Calculated properties

S4Sc in No. 124 by r²SCAN → shear modulus (Hill average) 34.67 GPa, Young's modulus (Hill average) 85.44 GPa, elastic constant C11 122.1 GPa, elastic constant C12 36.75 GPa, elastic constant C13 16.98 GPa, elastic constant C33 99.42 GPa
Cs2TlI3 in Immm by PET-OMAD-S (machine-learned potential) → shear modulus (Hill average) 4.46 GPa, Young's modulus (Hill average) 11.79 GPa, Poisson's ratio (Hill average) 0.321, longitudinal speed of sound in a polycrystal 1.897 km/s, transverse speed of sound in a polycrystal 0.974 km/s, elastic Debye temperature 88.11 K
Ga2MgS2Se2 in No. 5 by GGA-PBEsol → shear modulus (Hill average) 19.97 GPa, Young's modulus (Hill average) 51.70 GPa, Poisson's ratio (Hill average) 0.295, longitudinal speed of sound in a polycrystal 4.157 km/s, transverse speed of sound in a polycrystal 2.243 km/s
BaGePd3 in No. 107 by PET-MAD-S 1.6 (machine-learned potential) → shear modulus (Hill average) 23.48 GPa, Young's modulus (Hill average) 64.78 GPa, elastic constant C11 118.4 GPa, elastic constant C12 57.81 GPa, elastic constant C13 85.15 GPa, elastic constant C33 127.7 GPa
C24H12Cl6 in No. 2 by rVV10 → shear modulus (Hill average) 4.54 GPa, Young's modulus (Hill average) 12.00 GPa, Poisson's ratio (Hill average) 0.321
Rh4AuSn3 in P4/mmm by PET-OMat-S (machine-learned potential) → shear modulus (Hill average) 43.69 GPa, Young's modulus (Hill average) 119.7 GPa, elastic constant C11 200.5 GPa, elastic constant C12 120.2 GPa, elastic constant C13 137.5 GPa, elastic constant C33 193.0 GPa
CuMn4Nb5 in No. 123 by MACE-MPA-0 (machine-learned potential) → shear modulus (Hill average) 56.73 GPa, Young's modulus (Hill average) 154.7 GPa, elastic constant C11 305.1 GPa, elastic constant C12 151.1 GPa, elastic constant C13 153.8 GPa, elastic constant C33 205.9 GPa
Nb3Ru4Cu in I4/mmm by PET-OMat-S (machine-learned potential) → shear modulus (Hill average) 75.64 GPa, Young's modulus (Hill average) 203.3 GPa, elastic constant C11 345.4 GPa, elastic constant C12 136.9 GPa, elastic constant C13 169.4 GPa, elastic constant C33 307.8 GPa